1. aqueous [Fe(OH)3(H2O)]⁻, distorted tetrahedral, quintet: B3LYP-D4/C-PCM with no outer waters min. bond length (Fe-OH) 1.943 Å, max. iron–hydroxide bond length r(Fe–OH) 2.023 Å, iron–water bond length 2.229 Å